Calculated properties

Mn2Ni2MgO8 (Cmce) by PBE+U → net magnetization 0.0 μB/atom
CaRuO2Te (P4/mmm) by PBEsol (remark: doubtful) → net magnetization 0.0 μB/atom
TiCoF6 (Fm-3m), lattice fixed to that of CoZrF6 by r²SCAN+rVV10 → net magnetization 0.4 μB/atom
FePbCaSrO6 (F-43m) by PBEsol → net magnetization 0.3 μB/atom
CuAl2O4 (copper aluminate) (Fd-3m), lattice fixed to that of CuGa2O4 by LDA → net magnetization 0.1 μB/atom
Fe3Ba4F14 (P-62m) by r2SCAN → net magnetization 0.2 μB/atom
RuCdSrO4 (I4mm) by r2SCAN (remark: doubtful) → net magnetization 0.3 μB/atom
Cr3PbO7 (P2_1/m) by r2SCAN → net magnetization 0.5 μB/atom
tetragonal perovskite SRO (I4/mcm), uniaxially strained by +1.5% along [100] by r2SCAN → net magnetization 0.4 μB/atom [experiment: unstrained SrRuO3 (orthorhombic): saturation moment per atom 0.28 μB (low temperature)]
Cr4SrBaO8 (Immm) by r2SCAN → net magnetization 0.0 μB/atom
Pd5NiBr2, free-standing 2D crystal by PBE → net magnetization 0.4 μB/atom
Mn2TeO6 (P4_2/mnm), uniaxially strained by -3% along [110] by PBEsol → net magnetization 0.7 μB/atom